DFT results

ZnPt3O6 [Cmmm], element: O by r2SCAN-L → mean ¹⁷O shielding slope Δ⟨σ⟩/(ΔV/V) -4.92 ppm per %, maximum ¹⁷O magnetic shielding span (σ33 − σ11) 165 ppm